Simulation summary

According to r2SCAN+rVV10 shifted to the HSE06 gap, Sr3TeSe2 in Immm has an onset of direct absorption at 1 per μm of 3.20 eV, a computed onset above band gap of 0.54 eV, an onset of direct absorption at 10 per μm of 3.58 eV, a direct absorption at 589 nm of 0.00 per μm and an efficiency of an ideal solar cell 0.5 μm thick by direct absorption of 2.3 %.